crystal & system & theory & remark & result \\
\hline
splitting of chemisorbed CH$_3$CH(CH$_3$)O into adsorbed CH$_3$CHCH$_3$ and an oxygen adatom on Si-terminated C54-type TiSi$_2$(111) & - & r2SCAN+rVV10//rev-vdW-DF2 & not checked against measurements & reaction energy with each species adsorbed separately -0.71 eV \\
the reaction Al(EtCp)I* → Al(EtCp)* + I* on Al/Co-terminated CoAl(110) & - & r2SCAN+rVV10//rev-vdW-DF2 & this method puts whole depositions too far uphill; the slab's lower magnetic state isn't used & reaction energy with each species adsorbed separately -0.39 eV \\
RuOF₄(ads) → RuF₄(ads) + O(ads) on the Ru(0001) surface & - & r2SCAN+rVV10//rev-vdW-DF2 & this method puts whole depositions too far uphill & reaction energy with each species adsorbed separately -0.90 eV \\
OH-terminated α-cristobalite SiO$_2$(101), 4.9 single SiOH/nm² & reaction O-Hf(C5H5)(NMe2)2* + OH → O-Hf(C5H5)(NMe2)(OH)* + NMe2 (ligand's substitution by a radical; following O-H* + HfCp(NMe2)3 → O-Hf(C5H5)(NMe2)2* + HNMe2; the grafted Hf is bonded to one O of the surface), periodic surface cell, 1.63 nm² & rev-vdW-DF2//r2SCAN+rVV10 & not checked against measurements & ΔE$_{rxn}$ from the separated reactants to the separated products -1.77 eV \\
amorphous Al$_2$O$_3$ surface with an OH density of 7.2 nm⁻² & reaction AlMe2(OiPr) → AlC5H13O(H)* (in which the surface's O-H bond parts, with what it took from the surface in brackets; AlMe2(OiPr) = isopropoxodimethylaluminium), simulation cell cross-section 1.11 nm² & rev-vdW-DF2//r2SCAN+rVV10 & not checked against measurements; one patch of a glass that a learned potential made; the slab has a lower form & reaction energy to the adsorbed products, relative to the separated reactants -2.24 eV \\
W(110) with 0.9 Cl per nm² on its terrace & etch step *WO2 + *Cl → WO2Cl(g) (the W is an adatom, and takes Cl from the terrace), 1.13 nm² cell & rev-vdW-DF2//r2SCAN+rVV10 & not checked against measurements & ΔE$_{rxn}$ (to adsorbed products) 0.69 eV; reaction energy to the adsorbed product in its most stable configuration found 0.63 eV \\
ligand detachment step on Al$_3$Ta(110) with Al termination (Ta(CH$_3$C(CH$_2$)CH$_3$)Cl$_4$* → TaCl$_4$* + CH$_3$C(CH$_2$)CH$_3$*) & - & optB88-vdW//rev-vdW-DF2 & this method puts whole depositions too far uphill; the program warned about an electronic state & reaction energy with each species adsorbed separately -0.80 eV \\
surface reaction Rh(CH$_2$CHCH$_2$)$_2$* + O* ⟶ Rh(CH$_2$CHCH$_2$)(CH$_2$CHCH)* + OH* on the Rh(111) slab & - & rev-vdW-DF2 & this method puts whole depositions too far uphill & reaction energy with each species adsorbed separately -0.21 eV \\
reaction Ru(tmm)(CO)3* → Ru(tmm)(CO)2* + CO* on Ru/Si-terminated CsCl-type RuSi(110) & tmm: trimethylenemethane & RPBE//rev-vdW-DF2 & this method puts whole depositions too far uphill & reaction energy with each species adsorbed separately -1.36 eV \\
BH* dissociation to B* and H* on the Mo(111) surface & - & RPBE//rev-vdW-DF2 & not checked against measurements & reaction energy with each species adsorbed separately 0.03 eV \\
the reaction CH3CCHCCH3* → CH3CCHCCH2* + H* on Al-terminated RuAl(100) & - & optB88-vdW//rev-vdW-DF2 & not checked against measurements & reaction energy with each species adsorbed separately 0.26 eV \\
amorphous TiO$_2$ surface with an OH density of 4.1 nm⁻² & reaction O-H* + HfCl4 → O-HfCl3* + HCl at a full inhibitor layer of 3-hexyne (bound by hexyne + H* → C6H11*; 2.7 per nm²), less one molecule per cell,, simulation cell cross-section 1.46 nm² & optB88-vdW//r2SCAN+rVV10 & not checked against measurements; one patch of a glass that a learned potential made; the separated products may be too high & ΔE$_{rxn}$ (separated reactants → separated products) -0.76 eV \\
the reaction SiCl* → Cl* + Si* on Si-terminated CoSi2(111) & - & RPBE//rev-vdW-DF2 & not checked against measurements & reaction energy with each species adsorbed separately 0.49 eV \\
methylated silica glass (SiCOH) with three Si atoms for every two methyl groups (simulation cell Si$_{27}$C$_{18}$O$_{45}$H$_{54}$) & reaction Si-CH3 + NH3 → Si-NH2 + CH4 of one molecule with one Si-CH3 bond, average of 3 typical bonds & r2SCAN+rVV10 & this method missed its lab check on reaction energies; the glass is a bond-switching model & energy of reaction (referenced to the free gas and pristine glass, with the byproduct desorbed to the gas phase, negative when favorable) -0.74 eV \\
the reaction Ir(acac)2* + O* → Ir(acac)* + CH3C(O)2CHC(CH3)O* on Ir(211) & acac: acetylacetonate & r2SCAN+rVV10//rev-vdW-DF2 & this method puts whole depositions too far uphill & reaction energy with each species adsorbed separately 0.80 eV \\
Ti(NH$_3$)Br* → TiBr* + NH$_3$* on N/Ti-terminated TiN(100) & - & RPBE//rev-vdW-DF2 & this method puts whole depositions too far uphill & reaction energy with each species adsorbed separately 0.42 eV \\